DFT results

When Mg7Ga3 (space group C2/m, No. 12) is calculated with r²SCAN, the PDOS(E_F) of gallium 4s orbitals per eV per atom of Ga is 0.058 and the PDOS(E_F) of gallium 4p orbitals per eV per atom of Ga is 0.59.